First-principles data

A Se monovacancy in orthorhombic Cu2KNbSe4 (Ama2) (4b site (0.25, 0.29, 0.49), under growth conditions most favorable to the defect) was studied in r2SCAN+rVV10 with HSE06 band edges (remark: further charges may be stable), where its formation energy with Fermi level in mid gap equals 2.76 eV.

Se vacancy in Cu3NbSe2S2 (Cmm2) (in the growth that favours it most) was studied in r2SCAN with HSE06 band edges, where its formation energy with Fermi level in mid gap equals 3.24 eV.